Calculated properties

We ran r²SCAN on Li17RhTa18O36 (P-3m1) and found that its formation energy per atom is -2.5 eV atom⁻¹.
We ran HSE on Mg2GaSbN4 (Pmn21) and found that its calculated smallest direct band-gap energy E_g,dir is 2.64 eV and its calculated fundamental gap including spin–orbit effects is 2.64 eV.
When Ca11Pb(O2)6F12 (P1) is calculated with HSE, the calculated band gap is 5.3 eV.
We ran r²SCAN on Nb4AlC3 (P63/mmc) and found that its formation energy per atom is -0.7 eV atom⁻¹.